{"compound": "P substituting for Si at the (101) twin boundary in MnP-type NiSi", "system": "substituting for Si 0.3 Å from the boundary plane, one solute atom per 1.01 nm²", "method": "DFT (r2SCAN)", "remark": "not checked against measurements", "E_seg vs. substitutional solute in bulk NiSi (E_seg < 0: segregation favored) [eV]": -0.17}
{"compound": "Cl substituting for Ni at the coincidence interface of Pnma NiSi(010) with Ta-terminated WC-type TaN(0001)", "system": "one solute atom per 1.42 nm², matched at 5:19 surface cells, rotated by 7.4°, TaN strained by 3.5% and -3%", "method": "DFT (r2SCAN)", "remark": "not checked against measurements; an idealized interface, with no sites tried inside the TaN", "E_seg at the most stable segregation site, relative to a substitutional site in bulk NiSi (negative if bound) [eV]": -3.18}